Calculated properties

rhombohedral scandium hafnium nitride (Sc<sub>5</sub>Hf<sub>3</sub>N<sub>8</sub>) [No. 166] | GGA-PBEsol | bulk modulus K 238 GPa
monoclinic Y<sub>6</sub>Te<sub>5</sub>S [No. 12] | r²SCAN | formation enthalpy -1.67 eV/atom